r²SCAN+rVV10 predicts that the reaction C2H5* → H* + C2H4(g) (β-hydride elimination; the group's β H atom goes to a surface N atom that is three or more bonds from its site) at two bonded surface atoms (In-C2H5 and N-H) on InN (10-10) surface, otherwise clean (1.61 nm² supercell) has a length of the new H-N bond in the product of 1.02 Å.